Calculated properties

According to HSE06, Mg on Hf's site next to Ti on Hf's site in HfO2 [Pca21] (charge -1, spin 1/2, about C1 symmetry, nucleus: Hf with 7 O at 2.03 to 2.27 Å, 2.24 Å from the atom with the most spin) (remark: this charge is never the stable one; the electron may be partly the host's own; the isotropic part lacks core polarization) has a ¹⁷⁷Hf A-tensor eigenvalue of smallest magnitude of -14.8 MHz, a hafnium-177 hyperfine interaction tensor eigenvalue with the middle absolute value of -15.9 MHz and a ¹⁷⁷Hf principal hyperfine coupling constant (largest in magnitude) of -17.5 MHz.